* In₃Ag₂CuLa₃ (space group P6̄2m): DFT-r2SCAN Bader partial charge averaged over La sites 1.39 e, Bader partial charge averaged over Cu sites -0.66 e, Bader partial charge averaged over Ag sites -1.09 e, Bader partial charge averaged over In sites -0.44 e